First-principles data

[DFT-r2SCAN] diamond cubic Si [Fd-3m], Ag on Si's site next to interstitial H, net spin 2 μB at charge 0 and 1 μB at charge -1 (remark: the spin is unsure; from an extrapolated curve; such barriers missed their lab check, and real ones can be far lower): classical capture barrier from the configuration-coordinate curves (electron capture at charge 0) = 0.13 eV, classical capture barrier from the configuration-coordinate curves (hole capture at charge -1) = 0.39 eV
[rev-vdW-DF2] CH₃C(C)C* → CH₃CC* + C* on Ru(0001) (remark: not checked against measurements): reaction energy (each species adsorbed separately) = -0.26 eV
[ωB97M-V//r2SCAN+rVV10] glassy AlF₃, reaction AlH3* → Al vacancy + AlH3(g) at a top Al atom (originally bonded to 5 F), 1.39 nm² supercell (remark: not checked against measurements; a state may be metastable; one site of one small amorphous model): desorption energy of the etch product = 3.10 eV
[DFT-r2SCAN] MgO [Fm-3m], N on O's site next to a vacancy of O, in its lowest form at each charge (remark: not checked against measurements): lowest principal value of the elastic dipole (positive if it expands the crystal) (charge +1, Fermi level at the valence band top) = 5.4 eV, middle principal value of the elastic dipole (positive if it expands the crystal) (charge +1, Fermi level at the valence band top) = 8.6 eV, highest principal value of the elastic dipole (positive if it expands the crystal) (charge +1, Fermi level at the valence band top) = 9.2 eV
[r2SCAN+rVV10] α-cristobalite SiO₂(101) with 4.9 Q3 silanols (single Si-OH) per nm², reaction O-HfCl3* + MeNH2 → O-HfCl2(NHMe)* + HCl (co-reactant's ligand exchange; following O-H* + HfCl4 → O-HfCl3* + HCl; the grafted Hf is bonded to one O and one OH of the surface), 1.63 nm² supercell (remark: the saddle may be that of another motion): Bader charge of the reacting Hf atom at the transition state = 2.54 e, Bader charge of the reacting Cl atom at the transition state = -0.30 e, Bader charge of the reacting N atom at the transition state = -1.32 e, Bader charge of the reacting H atom at the transition state = 0.32 e
[binary-encounter-Bethe (BEB) theory on Hartree-Fock orbitals with an ωB97M-V threshold] gaseous RuO(OH)2, name: dihydroxooxoruthenium (remark: not checked against measurements; Hartree-Fock's electronic state may differ from DFT's; a ground state's spin is unsure): total electron-impact ionization cross section at 70 eV = 8.72 Å², total electron-impact ionization cross section at 100 eV = 9.02 Å², total electron-impact ionization cross section at 200 eV = 7.88 Å², total electron-impact ionization cross section at 500 eV = 5.00 Å², total electron-impact ionization cross section at 1000 eV = 3.13 Å²
[B3LYP-D4/C-PCM] attack of an F⁻ ion on Ge(GeH₃)₃–H (a cluster mimicking germanium) with Ge–H bond cleavage under aqueous conditions, 3 extra explicit H2O, [etchant] = 1 M, direct route, no adduct (remark: this method missed its lab check; ωB97M-V's barriers for Ge and SiGe are far above those from measured etch rates): Gibbs energy rise at 25 °C (between the two points that set ωB97M-V's barrier) = 172.3 kJ/mol
[r2SCAN with HSE06 band edges] wurtzite ZnO [P63mc], Ca on Zn's site: only stable charge = 0.00 e
[ωB97M-V/SMD//B3LYP-D4] second transition state in the aqueous cleavage of the Si-C bond of Si(OH)3-CH2NH2 (a cluster model of a low-k film, as made or after a plasma) by acid hydrolysis with H3O⁺, 3 further explicit waters, etchant at 1 mol/L, associative path; at this point: Si-C breaks and 2 H transfers: Si-C Wiberg bond order (bond to the leaving group) = 0.17, intrinsic atomic orbital charge on the central Si = 1.90 e, intrinsic atomic orbital charge on the leaving C = -0.68 e
[RPBE//rev-vdW-DF2] the reaction CH3N(CH2)CH2O* → CH3N(CH2)CH2* + O* on Cu(111) (remark: not checked against measurements): reaction energy (each species adsorbed separately) = 0.61 eV
[rev-vdW-DF2//r2SCAN+rVV10] 4H-SiC (0001̄) surface with all dangling bonds capped by H, reaction SiH2(g) + H* → SiH3* (insertion in a surface bond) at a surface C atom, 0.98 nm² supercell (remark: not checked against measurements; a structure isn't fully relaxed): transition-state energy (relative to the separated reactants) = 0.02 eV
[DFT-r2SCAN] InGaZnO₄ [P2/m, #10], interstitial N, Ga and Zn ordered in rows, charge 0, C1 but nearly Cs symmetry, atom: the defect's N, with 1 O, 1 Ga and 1 In as neighbours: on-site force constant (stiffest axis, with all other atoms held) = 39.4 eV/Å², on-site force constant (middle axis, with all other atoms held) = 25.7 eV/Å², on-site force constant (softest axis, with all other atoms held) = 3.89 eV/Å²
[r2SCAN+rVV10] isolated platinum adatom on an unsupported 2H-MoS₂ monolayer (remark: not checked against measurements): binding energy of the free neutral atom to the sheet (positive if bound) = 3.12 eV
[ωB97M-V/C-PCM//B3LYP-D4] transformation of Si(OH)₃(OAl(OH)₂(H₂O)) into Si(OH)₃(OP(O)(OH)₂) by aqueous H₃PO₄ with release of Al(OH)₃(H₂O), 1 M in pure H2O, no dissociation, no explicit solvent waters (remark: checked against only a few measurements): Gibbs energy of reaction at 25 °C = 28.5 kJ/mol
[HSE06 ΔSCF on r2SCAN geometries] amorphous indium gallium zinc oxide with an atomic ratio of In:Ga:Zn = 4:1:1, In atom (neighbours O at 2.05, 2.07, 2.17, 2.23 and 2.29 Å; nearest metal Zn at 3.08 Å; 2.73 Å from the defect) at interstitial H (charge +1; as a hydroxyl; nearest metals Zn at 2.4 Å, In at 2.5 Å, In at 2.6 Å, In at 2.7 Å and In at 2.7 Å) (remark: not checked against measurements; a learned potential made the glass; without the cell's charged background, about 0.2 eV higher per unit of positive charge): core-level In 3d binding-energy shift (relative to its element's mean in the defect-free film) = -0.02 eV
[optB88-vdW//rev-vdW-DF2] reaction IrCp(CO)2* → IrCp(CO)* + CO* on Al/Ir-terminated IrAl(110) (remark: the same calculation in rev-vdW-DF2 missed its lab check): activation barrier from the adsorbed reactant = 0.23 eV, energy of the transition state relative to the gas-phase reactant = -2.53 eV